DFT results

Calculations on monoclinic Pb8Ti8O23 (space group Pm) with r2SCAN+U yield a G-modulus of 37.0 GPa, a Young modulus of 92.9 GPa, a Poisson's ratio ν of 0.26, a ρ_calc of 7.68 g/cm^3, an incompressibility K of 20.5 GPa and a universal anisotropy index A^U of 18.

With r²SCAN, we obtain for orthorhombic lead sulfite (PbSO3) (space group Pnma) a G-modulus of 23.2 GPa, a Young modulus of 61.6 GPa, a Poisson's ratio ν of 0.33, a ρ_calc of 6.43 g/cm^3, an incompressibility K of 58.9 GPa and a universal anisotropy index A^U of 0.44. Experimentally, PbSO3 (Pnma) has a density of 6.468 g/cm³.

Calculations on monoclinic FePt3Zn (space group C2/c) with r²SCAN yield a G-modulus of 64.2 GPa, a Young modulus of 175 GPa, a Poisson's ratio ν of 0.36, a ρ_calc of 16.3 g/cm^3, an incompressibility K of 212 GPa and a universal anisotropy index A^U of 1.7.

Calculations on tetragonal Pd2CuZn3 (space group P4/mmm) with r²SCAN yield a G-modulus of 47.5 GPa, a Young modulus of 129 GPa, a Poisson's ratio ν of 0.36, a ρ_calc of 9.73 g/cm^3, an incompressibility K of 151 GPa and a universal anisotropy index A^U of 3.6.

Calculations on monoclinic KSb2O4(PO4) (space group C2/c) with r²SCAN yield a G-modulus of 53.7 GPa, a Young modulus of 133 GPa, a Poisson's ratio ν of 0.24, a ρ_calc of 4.46 g/cm^3, an incompressibility K of 80.4 GPa and a universal anisotropy index A^U of 0.40.

Calculations on WMoSe3S (space group P-6m2) with r2SCAN+rVV10 yield a G-modulus of 37.7 GPa, a Young modulus of 91.4 GPa, a Poisson's ratio ν of 0.21, a ρ_calc of 7.60 g/cm^3, an incompressibility K of 39.3 GPa and a universal anisotropy index A^U of 4.7.

With r²SCAN, we obtain for orthorhombic ordered NbAs0.5P0.5 (space group Imm2) a G-modulus of 106 GPa, a Young modulus of 267 GPa, a Poisson's ratio ν of 0.26, a ρ_calc of 7.22 g/cm^3, an incompressibility K of 181 GPa and a universal anisotropy index A^U of 0.45.

With r²SCAN, we obtain for tetragonal Pd5Cu2Au (space group I4/mmm) a G-modulus of 49.2 GPa, a Young modulus of 135 GPa, a Poisson's ratio ν of 0.37, a ρ_calc of 12.3 g/cm^3, an incompressibility K of 176 GPa and a universal anisotropy index A^U of 1.7.

Calculations on Y4GaGeTe2 (space group P2/m) with r2SCAN+rVV10 yield a G-modulus of 27.1 GPa, a Young modulus of 71.2 GPa, a Poisson's ratio ν of 0.31, a ρ_calc of 5.71 g/cm^3, an incompressibility K of 63.7 GPa and a universal anisotropy index A^U of 5.6.

With r2SCAN+U, we obtain for monoclinic Ag2ZnCoF6 (space group P21/c) a G-modulus of 25.3 GPa, a Young modulus of 69.9 GPa, a Poisson's ratio ν of 0.38, a ρ_calc of 6.04 g/cm^3, an incompressibility K of 99.2 GPa and a universal anisotropy index A^U of 0.09.

Calculations on orthorhombic MnInAlS4 (space group Imma) with r²SCAN yield a G-modulus of 37.5 GPa, a Young modulus of 98.0 GPa, a Poisson's ratio ν of 0.31, a ρ_calc of 3.79 g/cm^3, an incompressibility K of 83.8 GPa and a universal anisotropy index A^U of 0.49.

Calculations on tetragonal YNi2Si3 (space group I4/mmm) with r²SCAN yield a G-modulus of 81.4 GPa, a Young modulus of 205 GPa, a Poisson's ratio ν of 0.26, a ρ_calc of 5.36 g/cm^3, an incompressibility K of 139 GPa and a universal anisotropy index A^U of 0.37.

With r2SCAN+rVV10, we obtain for rhombohedral ZnTiF6·6H2O (space group R-3) a G-modulus of 9.2 GPa, a Young modulus of 20.0 GPa, a Poisson's ratio ν of 0.09, a ρ_calc of 2.23 g/cm^3, an incompressibility K of 8.2 GPa and a universal anisotropy index A^U of 1.7.

With r²SCAN, we obtain for Zn3P2S8 (space group P-4n2) a G-modulus of 22.3 GPa, a Young modulus of 56.6 GPa, a Poisson's ratio ν of 0.27, a ρ_calc of 3.06 g/cm^3, an incompressibility K of 40.1 GPa and a universal anisotropy index A^U of 1.3.

Calculations on monoclinic Ba6P2N (space group P21/c) with r2SCAN+rVV10 yield a G-modulus of 14.4 GPa, a Young modulus of 36.5 GPa, a Poisson's ratio ν of 0.26, a ρ_calc of 4.70 g/cm^3, an incompressibility K of 25.1 GPa and a universal anisotropy index A^U of 0.74.

With r²SCAN, we obtain for SrMgZnAl2 (space group Imm2) a G-modulus of 37.5 GPa, a Young modulus of 90.3 GPa, a Poisson's ratio ν of 0.20, a ρ_calc of 3.38 g/cm^3, an incompressibility K of 50.9 GPa and a universal anisotropy index A^U of 0.12.